| formula | symmetry | theory | reflectivity at 450 nm [%] | reflectivity at 550 nm [%] | reflectivity at 633 nm [%] | reflectivity at 650 nm [%] |
|---|---|---|---|---|---|---|
| MgRh5Al4 | P4/mmm | r2SCAN meta-GGA | 48 | 50 | 53 | 53 |